DFT-r2SCAN run on hexagonal beryllium monoxide (BeO) in P6_3/mmc, no. 194 finished: magnetic moment = 0.00 μB/atom
DFT-r2SCAN run on rhombohedral ScZrTiAl3 in R-3m, no. 166 finished: magnetic moment = 0.24 μB/atom
DFT-HSE06 run on tetragonal Ta9O21(PO4) in I-4, no. 82 finished: magnetic moment = 0.00 μB/atom
DFT (LDA) run on cubic Nb3V4Pd in Im-3m, no. 229 finished: magnetic moment = 0.00 μB/atom
DFT-r2SCAN run on trigonal phosphoric anhydride (P2O5) in P321, no. 150 finished: magnetic moment = 0.00 μB/atom
DFT-r2SCAN run on hexagonal Ba2AuPF2 in P6_3/mmc, no. 194 finished: magnetic moment = 0.00 μB/atom
DFT-r2SCAN run on TlPbBi in P-6m2 finished: magnetic moment = 0.00 μB/atom
DFT-r2SCAN run on rhombohedral Cd2ZnTeO6 in R3, no. 146 finished: magnetic moment = 0.00 μB/atom
DFT-r2SCAN run on cubic La3Sb5O12 in I-43m, no. 217 finished: magnetic moment = 0.00 μB/atom
DFT-r2SCAN run on Lu5(BO3)3(CO3)3 in P3 finished: magnetic moment = 0.00 μB/atom
DFT-r2SCAN run on orthorhombic ZrPtAl in Pnma, no. 62 finished: magnetic moment = 0.00 μB/atom
DFT-r2SCAN run on orthorhombic TaPdAu in Pmmm, no. 47 finished: magnetic moment = 0.00 μB/atom
HSE06+D3 run on rhombohedral La2GeBr2 in R-3m, no. 166 finished: magnetic moment = 0.00 μB/atom
DFT-r2SCAN run on tetragonal CsRuIrAs2 in P4_2/mmc, no. 131 finished: magnetic moment = 0.00 μB/atom
r2SCAN+rVV10 run on hexagonal Li2Ba3CuAs3 in P-6m2, no. 187 finished: magnetic moment = 0.00 μB/atom
r2SCAN+rVV10 run on monoclinic KGe2SbTe4 in C2/m, no. 12 finished: magnetic moment = 0.00 μB/atom
DFT-r2SCAN run on monoclinic Hf5Tc2Ni3Sb5 in C2, no. 5 finished: magnetic moment = 0.00 μB/atom
DFT-r2SCAN run on hexagonal NbNi4Ga4 in P6_3/mmc, no. 194 finished: magnetic moment = 0.00 μB/atom
DFT-PBEsol run on tetragonal LaPt2Cd2 in I4/mmm, no. 139 finished: magnetic moment = 0.00 μB/atom
DFT-r2SCAN run on antiperovskite La3AlN in Pm-3m finished: magnetic moment = 0.00 μB/atom
DFT-r2SCAN run on monoclinic BaSrMg2S4 in Cm, no. 8 finished: magnetic moment = 0.00 μB/atom
DFT-HSE06 run on K2S2O8 in P-1 finished: magnetic moment = 0.00 μB/atom
DFT-PBEsol run on tetragonal Zr4RuCu in I422, no. 97 finished: magnetic moment = 0.00 μB/atom
DFT-r2SCAN run on cubic Rh3Sn in Pm-3m, no. 221 finished: magnetic moment = 0.00 μB/atom